DFT results

Calculations on the transition state of the gas-phase ligand exchange WOF4 + BCl3 → WOClF3 + BCl2F (singlet path, step 1 of 2) with ωB97X-D3(BJ) yield a boron–fluorine distance for the bond that the reaction forms of 1.78 angstrom and a Mayer bond order of the B–F bond formed in the reaction of 0.42. Calculations on an intermediate of the gas-phase ligand exchange MoOF4 + BCl3 → MoOClF3 + BCl2F (singlet, with both the old and the new bonds) with ωB97X-D3(BJ) yield a boron–fluorine distance for the bond that the reaction forms of 1.54 angstrom and a Mayer bond order of the B–F bond formed in the reaction of 0.65.